Calculations on MgCdCr4Se8 [No. 216] (spin polarization neglected) with rSCAN (remark: doubtful: it includes the strain energy of another functional's geometry) yield a ΔE vs. ferromagnetic start of 1952 meV per Cr atom.
Calculations on LiCr3O8 [Pnnm] (no spin) with AM05 (remark: doubtful: it includes the strain energy of another functional's geometry) yield a ΔE vs. ferromagnetic start of 213.9 meV per Cr atom.